crystal  symmetry  system  theory  remark  result  measured
beta-KSiH3  -  Ga_Si center, 1 in 8  PBEsol+D3  doubtful  computed largest energy gap near the Fermi level 1.083 eV  -
Mg3Y2Si3N8  Pm  V_Si^{0} center (site 2 of 2), 32-atom cell  r2SCAN  -  computed largest energy gap near the Fermi level 1.025 eV; computed gap between the highest occupied and lowest unoccupied levels 0.000 eV  -
W3MoS5Te3  Pm  Cl substituting for S (site 4 of 5), 1 in 10  rVV10  doubtful  computed largest energy gap near the Fermi level 0.458 eV  -
stannite-type Cu2ZnGeS4  -  Ru_Cu center, 1 in 8  HSE06  -  computed largest energy gap near the Fermi level 1.092 eV; computed gap between the highest occupied and lowest unoccupied levels 1.092 eV; cell spin magnetic moment 3 μ_B; maximum local spin moment 1.892 μ_B  undoped Cu2ZnGeS4 (stannite, I-42m): band gap 2.25 eV (300 K, direct)
HfTiSSe3  -  2D form  r2SCAN  -  computed largest energy gap near the Fermi level 0.261 eV; computed gap between the highest occupied and lowest unoccupied levels 0.261 eV  -
TlGeSbBr6  P312  neutral Br vacancy, 27-atom cell  r²SCANh  doubtful  computed largest energy gap near the Fermi level 1.490 eV  -
Ac3O4I  P4/mmm  Xe_i^{0} center, 32-atom cell  revPBE0  -  computed largest energy gap near the Fermi level 4.511 eV; computed gap between the highest occupied and lowest unoccupied levels 4.511 eV  -
SrPbHf2O6  Amm2  N substituting for O (site 4 of 4), 1 in 18  optB88-vdW  -  computed largest energy gap near the Fermi level 2.586 eV; computed gap between the highest occupied and lowest unoccupied levels 0.632 eV  -
Sc2ZnO4 spinel  -  In_Sc center, 1 in 8  HSE06  -  computed largest energy gap near the Fermi level 4.842 eV; computed gap between the highest occupied and lowest unoccupied levels 4.842 eV  -
PbSnSSe  P2/m  V_Pb^{0} center (next to 4 S and 2 Se), 32-atom cell  LAK  -  computed largest energy gap near the Fermi level 0.423 eV; computed gap between the highest occupied and lowest unoccupied levels 0.000 eV  -
GdH2O2Cl  P2_1/m  -  PBEsol+SOC  -  computed largest energy gap near the Fermi level 2.952 eV; computed gap between the highest occupied and lowest unoccupied levels 2.952 eV  -
BeZn3Te4  P-4m2  P_Te center (next to 2 Be and 2 Zn), 1 in 16  HSE06  -  computed largest energy gap near the Fermi level 2.570 eV; computed gap between the highest occupied and lowest unoccupied levels 0.000 eV  -
TiSn4Se10  -  2D form  HSE06  -  computed largest energy gap near the Fermi level 0.774 eV; computed gap between the highest occupied and lowest unoccupied levels 0.774 eV  -
Al2Te3  I4_1md  -  SCAN0  -  computed largest energy gap near the Fermi level 3.322 eV; computed gap between the highest occupied and lowest unoccupied levels 3.322 eV  Al2Te3 (hexagonal, P63mc): band gap 2.3 eV
KAuSe2  P4/mbm  V_K^{0} center, 32-atom cell  HSE06  -  computed largest energy gap near the Fermi level 1.591 eV; computed gap between the highest occupied and lowest unoccupied levels 0.000 eV  -
triclinic CaSi2O5  -  Sb_Si center (site 5 of 5), 1 in 8  PBEsol  -  computed largest energy gap near the Fermi level 2.584 eV; computed gap between the highest occupied and lowest unoccupied levels 0.375 eV  -